Formula & Space group & System & Theory & Remark & Result & experiment \\
\hline
Hf$_{3}$CrN$_{4}$ & #166 & - & SevenNet-l3i5 (machine-learned potential) & - & atomic volume 10.9 Å3/atom & - \\
anatase TiO$_{2}$ & - & biaxially strained by -3% in the (001) plane, cell otherwise fixed & DFT-r2SCAN & - & calculated energy band gap 2.71 eV & unstrained TiO2 (anatase, I41/amd): band gap 3.2 eV (bulk value) \\
CeNi2In & Fm-3m & - & DFT-r2SCAN & - & N(E) within ~0.2 eV of E$_{F}$ 1.272 states/eV per atom; mean Fermi speed 2.873 10⁵ m/s & - \\
Ru2Ge3 & R-3c & +0.5% biaxial strain in the (10-10) plane & PBEsol+DMFT & - & calculated energy band gap 0.00 eV & unstrained Ru2Ge3 (high-temperature, P-4c2): band gap 0.34 eV (thermal gap) \\
GeSi$_{5}$ & #164 & - & DFT-PBEsol & doubtful: the gap is so narrow that the bands may be inverted & orientationally averaged effective hole mass (harmonic average) 0.188 mₑ & - \\
HgZnSSe & #160 & under biaxial strain of -3% in the (0001) plane & Stillinger-Weber (force field) & - & atomic volume 23.0 Å3/atom & - \\
half-Heusler YNiSb & - & under biaxial strain of -0.8% in the (001) plane & DFT (LDA) & - & elastic strain energy 2.096 meV per atom; mean in-plane normal stress in the tension-positive convention -2.065 GPa & - \\
NaLiBeGeSe$_{4}$ & #82 & - & PET-MAD-S 1.6 (machine-learned potential) & - & atomic volume 23.1 Å3/atom & - \\